Simulation summary

Calculations on intact adsorbed SiMe3(OMe) on OH-terminated amorphous SiO2 (4.1 OH nm⁻²) (coverage 0.69 per nm²) with r2SCAN on r2SCAN+rVV10 geometries (remark: one small patch, and a learned potential made the glass; the surface is metastable, as it has a lower form) yield a change in the vacuum energy level from the adsorbate-free to the adsorbate-covered surface of -0.08 eV.